| Crystal | Space group | Functional | Result |
|---|---|---|---|
| Sn₄Sr₂SbAs₃ | Cm, #8 | r²SCAN | mean distance from Sb to its 6 nearest neighbours 3.117 Å; mean distance from As to its 6 nearest neighbours 2.995 Å |
| Bi₃SbTe₆ | Cm, #8 | r2SCAN+D3(BJ) | mean distance from Sb to its 6 nearest neighbours 3.096 Å; mean distance from Bi to its 6 nearest neighbours 3.149 Å |
| ZrHfCa₂Sb₄ | P2/m, #10 | r²SCAN | mean distance from Sb to its 6 nearest neighbours 3.047 Å |
| Al₆SbAsTe₄ | C2/m, #12 | PBEsol | mean distance from Sb to its 6 nearest neighbours 2.827 Å; mean distance from As to its 6 nearest neighbours 2.679 Å |